formula; symmetry; functional; density ρ [g/cm3]; mean NN distance [Å]; a-axis length [Å]; unit cell dimension b [Å]; c-axis lattice parameter [Å]; average of the 4 shortest interatomic distances from the P site [Å]
InAlAsP; Pmm2; DFT (PBEsol); 4.280; 2.451; 4.068; 4.094; 5.771; 2.472